With DFT (PBEsol), we obtain for Ni2PtCo (space group P4/mmm) a bulk modulus B0 of 239 GPa.
With DFT (PBEsol), we obtain for TiNbGa2As2 (space group P4mm) a wavenumber of the lowest-lying optical phonon at the Brillouin zone centre (negative if imaginary) of 86.64 1/cm.
With DFT (PBEsol), we obtain for Ca2Au2CoNiP4 (space group C222) (remark: doubtful: the cell isn't fully relaxed) a total magnetic moment per atom of 0.00 μ_B/atom.
Calculations on Ta4Al2CN (space group P-3m1) with DFT (r2SCAN) yield a basal-plane resistivity due to electron-phonon scattering at 300 K of 14.66 μΩ·cm, a phonon-limited electrical resistivity ρc at 300 K of 78.01 μΩ·cm, an electron-phonon coupling constant λ of 0.298 and an electron MFP at 300 K of 10.39 nm.